First-principles data

1. Mg$_{2}$CdZnO$_{4}$ [P$\bar{4}$2m, tetragonal]: DFT-PBEsol elastic Debye temperature 388.9 K
2. Mg$_{3}$HgO$_{4}$ [Cmmm, orthorhombic]: DFT-PBEsol elastic Debye temperature 463.2 K